Crystal	Symmetry	System	Theory	Remark	Result
4H-SiC(0001), with one H on each top Si atom, after replacing 6.1 H per nm² by Cl	-	reaction H(surface) + HCl(g) → Cl(surface) + H2(g), 0.98 nm² cell	HSE06//r2SCAN+rVV10	r2SCAN+rVV10 missed its lab check on metals; on the hexagonally stacked one of this polytype's two terraces	mean reaction energy (from zero up to this coverage) -0.59 eV; mean reaction energy (from 3.1 per nm² up to this coverage) -0.46 eV
O vacancy near the interface of SiO$_{2}$ deposited on the polar faces of Al$_{0.25}$Ga$_{0.75}$N	-	4.4 Å into a-SiO$_{2}$ from interface 1, where SiO$_{2}$ meets the metal-polar (0001) face of Al$_{0.25}$Ga$_{0.75}$N, site with 2 bonds to Si	TASK	one site in one model; shallow levels aren't counted; includes a wider rearrangement of the stack	stable charge with the Fermi level at the VBM of Al0.25Ga0.75N 2 e; stable charge with the Fermi level at the CBM of Al0.25Ga0.75N 0.00 e
m-ZrO$_{2}$	-	V$_{O}$–La$_{Zr}$ complex, charge 0, spin 1/2, on the O site with 3 Zr at a mean 2.09 Å, about C1 symmetry, nucleus: Zr with 6 O at 2.03 to 2.28 Å, with the most spin	hybrid DFT (HSE06)	hardly checked against measurements for such a metal; much of the isotropic part may be the PAW potential's error; the isotropic part is numerically unsure by about 3 MHz; the orbital term is left out, and may be large; the isotropic part lacks core polarization	principal ⁹¹Zr hyperfine value (smallest in size) -36.6 MHz; principal ⁹¹Zr hyperfine value (middle in size) -41.5 MHz; principal ⁹¹Zr hyperfine value (largest in size) -82.8 MHz
an O vacancy near the interface of nitrided SiO2 on 4H-SiC(11-20)	-	2.6 Å into the amorphous SiO2 from interface 1, at a site bonded to 2 Si	TASK	one site in one model; one charge is only metastable; its rebonding leaves an atom further out short of a bond; not converged with the cell's size; the same calculation in HSE06 missed its lab check	transition level above valence band of 4H-SiC (+2/0) -0.65 eV
Al1 In1 P2	P-4m2, no. 115	Si$_{P}$	DD-RSH-CAM	this method missed its lab check	transition level above valence band (0/-1) 0.74 eV; transition level below conduction band (0/-1) 1.63 eV
amorphous indium-gallium oxide (1:1 In:Ga)	-	In atom (with a share of the trapped electrons; neighbours O at 2.10, 2.11 and 2.13 Å; nearest metal In at 2.76 Å; 1.49 Å from the defect) at an O vacancy with one H 3.4 Å away (charge -1; as H on metal; the missing O was bonded to 3 In and 1 Ga; the metals nearest to the vacant site are In at 1.5 Å, In at 2.0 Å, Ga at 2.2 Å, In at 3.3 Å and Ga at 3.6 Å)	HSE06 on r2SCAN geometries	such values missed their lab check, which had only other elements; a learned potential made the glass; metals trap two of the electrons, and in HSE06 such forms are almost never as stable as charge +1	quadrupole coupling C_Q of ¹¹⁵In -252 MHz; field-gradient asymmetry η 0.75
Al(CH$_{3}$)$_{2}$Cl on Al/Ir-terminated IrAl(110) in the presence of preadsorbed iridium (15.6 × 10¹⁴ atoms/cm²)	-	A = 1.02 nm²	optB88-vdW//rev-vdW-DF2	the same calculation in rev-vdW-DF2 missed its lab check on clean surfaces; a bond is so stretched that an adsorbate may be little more than its pieces; an adsorbed state may be short-lived; it may split as it lands	adsorption energy (negative if bound) -2.40 eV; change in adsorption energy from the clean surface (positive if weaker) -0.54 eV
H + Ta(CH$_{3}$)$_{3}$Cl$_{2}$ → H$_{2}$ + Ta(CH$_{2}$)(CH$_{3}$)$_{2}$Cl$_{2}$ (abstraction, gas phase)	-	-	transition-state theory with Eckart tunneling on PW6B95-D3(BJ)//ωB97X-D3(BJ)	not checked against measurements	log10 of the rate constant in cm³ molecule⁻¹ s⁻¹ (100 °C, high-pressure limit) -12.6; log10 of the rate constant in cm³ molecule⁻¹ s⁻¹ (200 °C, high-pressure limit) -12.1; log10 of the rate constant in cm³ molecule⁻¹ s⁻¹ (300 °C, high-pressure limit) -11.7; log10 of the rate constant in cm³ molecule⁻¹ s⁻¹ (400 °C, high-pressure limit) -11.4
orthorhombic perovskite PbZrO$_{3}$	Pbam, no. 55	Ag$_{Zr}$	hybrid DFT (HSE06)	a charge may not be stable; the carriers may be the host's own	highest stable charge 1 e
a 6-atom Pd cluster on Si(111), with one CH3 on each top Si atom	-	-	r2SCAN+rVV10	this method missed its lab check; reactions weren't searched for, so a lower one may exist	energy of a form that breaks surface bonds, relative to the lowest intact form -8.33 eV
a-In–Ga–Zn–O with cation ratio In:Ga:Zn = 2:1:2	-	Zn atom (bonded to 4 O; 2.38 Å from the defect) at interstitial H (charge +1; as a hydroxyl; nearest metals Zn at 2.4 Å, In at 2.7 Å, In at 2.7 Å, In at 2.8 Å and Zn at 2.9 Å)	DFT (r2SCAN)	not checked against measurements; a learned potential made the glass; without the cell's charged background, about 0.2 eV higher per unit of positive charge; with the core hole its sign may differ	initial-state Zn 1s binding-energy shift (relative to its element's mean in the defect-free film) 0.33 eV; initial-state Zn 1s binding-energy shift (relative to the same atom without the defect) 0.02 eV
a P vacancy near the interface of Al2O3 on In-terminated InP(001)	-	7.9 Å into the InP from interface 2, the lower cation-terminated (001) face of InP against Al2O3, at a site bonded to 4 In	hybrid DFT (HSE06)	one site in one model; this method missed its lab check	isotropic In-115 hyperfine coupling of the atom with the most spin (charge state 0) 3203.3 MHz
As1 B1	F-43m, no. 216	Ge_B substitutional defect at a 90° Shockley partial with As core, Burgers vector 1/6⟨112⟩, line along ⟨110⟩, glide plane (111), core structure: glide set, with the double-period reconstruction, one defect per 13.5 Å of line	HSE06 on r2SCAN geometries	not checked against measurements; includes the potential of a charged line, which depends on the cell	transition level above the bulk valence band (+1/-1, at the core) 0.46 eV
Q³ α-cristobalite SiO$_{2}$(101) surface (4.9 SiOH nm⁻²)	-	band of the antisymmetric Si-O stretch of O bonded to La and two Si (one mode per cell) at the reacting site after the step La-O-H* + Hf(NMe2)4 → La-O-Hf(NMe2)3* + HNMe2 (earlier: LaCp3 binds at O-H and loses Cp as CpH, then H2O replaces the grafted group's Cp with OH, releasing CpH (twice)), simulation cell of 1.6 nm²	r2SCAN+rVV10	such values missed their lab check in r2SCAN+rVV10; other bonds also changed, which the equation doesn't show; the product may have lower forms	harmonic wavenumber 1074 cm-1; harmonic wavenumber with D in place of H 1074 cm-1
MgZn3Se4	P-43m	Ta on Zn's site, an ordered alloy	hybrid DFT (HSE06)	-	distance from the Ta atom to its nearest neighbour, Se (charge +3) 2.42 Å; displacement of the Ta atom from the lattice site (charge +3) 0.02 Å; distance from the Ta atom to its nearest neighbour, Se (charge +2) 2.47 Å; displacement of the Ta atom from the lattice site (charge +2) 0.01 Å; distance from the Ta atom to its nearest neighbour, Se (charge +1) 2.53 Å; displacement of the Ta atom from the lattice site (charge +1) 0.01 Å
pristine (111) facet of Rh	-	ordered monolayer of the sulfonic acid C8H18O3S (R-SO3H → RSO3* + ½ H2, R = octyl), 3.22 molecules/nm², 1 per cell	rev-vdW-DF2	not checked against measurements	reaction energy per molecule (from the uncoated surface and the gas, negative if favourable) -1.64 eV; reaction energy per area (from the uncoated surface and the gas, negative if favourable) -5.3 eV/nm²; work function of the uncoated surface 5.46 eV